DFT results

Task: estimate the DFT-r2SCAN result for C_i at the asymmetric 22° GB (10 -9 -1 7)/(5 -11 6 7), hcp Ru (site 9 of 101, sorted from most to least stable with an ML potential, 0.84 solute atoms nm⁻²) (remark: it moved off that site as it relaxed).
Answer: min. C-Ru interatomic distance, d_min 1.98 Å, net atomic charge of the C solute from Bader analysis -0.79 e and volume of the C solute's Voronoi cell 9.8 Å^3